DFT results

bare Cu(111) slab, surface Cu atom (bonded to 9 Cu, and to Cl of the adsorbate; level with the adsorbate-free surface's top heavy atom; one of 3 alike) beside reacted ZnCl2 (split into ClZn (on Cu) and Cl (on Cu)), adsorbed at an areal density of 1.14/nm²; r²SCAN ΔSCF on r²SCAN+rVV10 geometries (remark: its lab check passed, but had no case like this; other products may be lower); Cu 2p3/2 XPS peak position on a Fermi-referenced binding-energy scale calibrated with one measured line: 932.56 eV; Cu 2p3/2 CLS relative to the substrate component: -0.24 eV; initial-state contribution to the Cu 2p3/2 core-level shift relative to the substrate peak: -0.34 eV; Cu 2p3/2 core-level shift from the substrate line (final-state part only): 0.10 eV